Crystal  Space group  System  Method  Remark  Result
Ta2NbSi6  C222  +2.25% shear strain between [100] and [001]  WC  -  density of states within about 0.2 eV of the Fermi level 0.374 states/eV per atom
AlNi  R-3m, no. 166  +4.5% biaxial strain in the (0001) plane, other dimensions held  DFT-r2SCAN  -  density of states within about 0.2 eV of the Fermi level 0.381 states/eV per atom; mean Fermi velocity 6.742 10⁵ m/s; energy relative to the unstrained cell 47.56 meV/atom; mean in-plane stress, positive in tension 12.66 GPa
LuAuSn  F-43m  -  PBEsol+SOC  -  density of states within about 0.2 eV of the Fermi level 0.082 states/eV per atom
GaAlNSb  P3m1, no. 156  -  PW91  -  density of states within about 0.2 eV of the Fermi level 0.337 states/eV per atom
TaNb  Cmmm, no. 65  -  RPBE  -  density of states within about 0.2 eV of the Fermi level 1.380 states/eV per atom; mean Fermi velocity 5.423 10⁵ m/s
V$_{2}$O$_{5}$ (vanadium pentoxide)  I4/mmm, no. 139  -  DFT-PBEsol  -  density of states within about 0.2 eV of the Fermi level 0.322 states/eV per atom
HfSe$_{2}$ (hafnium diselenide)  P-3m1, no. 164  on the lattice of HfS2  DFT (LDA)  -  density of states within about 0.2 eV of the Fermi level 0.144 states/eV per atom
Ba2BiNbO6  P4/mmm  -  SCAN  -  density of states within about 0.2 eV of the Fermi level 0.108 states/eV per atom
MoCoSi  P-62m, no. 189  +1.5% uniaxial strain along [11-20], other dimensions held  DFT (LDA)  -  density of states within about 0.2 eV of the Fermi level 1.162 states/eV per atom
LuHg  Pm-3m, no. 221  on the lattice of LuAu  DFT-PBEsol  -  density of states within about 0.2 eV of the Fermi level 0.749 states/eV per atom; mean Fermi velocity 4.814 10⁵ m/s
AuAl  Pnma, no. 62  on the lattice of AuGa  DFT-PBE  -  density of states within about 0.2 eV of the Fermi level 0.212 states/eV per atom
Sr2HfRuO6  I4/m  -  SCAN  -  density of states within about 0.2 eV of the Fermi level 0.682 states/eV per atom; largest spin moment on one atom 0.000 μB
TaSi3C2Ge2  P3m1  -  DFT-r2SCAN  -  density of states within about 0.2 eV of the Fermi level 0.341 states/eV per atom
HfTi$_{3}$N$_{4}$  Cmmm, no. 65  -  DFT-r2SCAN  -  density of states within about 0.2 eV of the Fermi level 0.416 states/eV per atom
TaW2N3  Amm2  +3% biaxial strain in the (100) plane  DFT-PBEsol  -  density of states within about 0.2 eV of the Fermi level 0.484 states/eV per atom; energy relative to the unstrained cell 39.27 meV/atom; mean in-plane stress, positive in tension 19.16 GPa
corundum-type Ti2O3  R-3c  -  DFT-PBEsol  doubtful  density of states within about 0.2 eV of the Fermi level 0.412 states/eV per atom